Simulation summary

With transition-state theory on optB88-vdW//r2SCAN+rVV10 (no better than guessing on published processes), we obtain for the initial uptake of RuO4 after the inhibitor hexafluoroacetylacetone (enol) (100 Pa; a full layer wherever it stays) on clean Ru(0001) compared with amorphous SiO₂ with an OH density of 4.1 nm⁻² (P_prec = 10 Pa) (remark: r2SCAN+rVV10 missed its lab check on sticking probabilities; first steps on ideal surfaces, not a film's selectivity; one patch of a glass that a learned potential made; the limits are for a further step that takes 1 s or no time; the slab has a lower form; this approach missed its lab check on selectivity; uptake on Ru(0001) is rough) a lower bound on log10 of the ratio of uptake rates, Ru(0001) to SiO₂, at 150 °C of 3.1, a lower bound on log10 of the ratio of uptake rates, Ru(0001) to SiO₂, at 250 °C of 2.7, a lower bound on log10 of the ratio of uptake rates, Ru(0001) to SiO₂, at 350 °C of 2.4, a log10(uptake rate on Ru(0001) / uptake rate on SiO₂) at 150 °C, upper limit of 15.2, a log10(uptake rate on Ru(0001) / uptake rate on SiO₂) at 250 °C, upper limit of 14.7 and a log10(uptake rate on Ru(0001) / uptake rate on SiO₂) at 350 °C, upper limit of 14.4.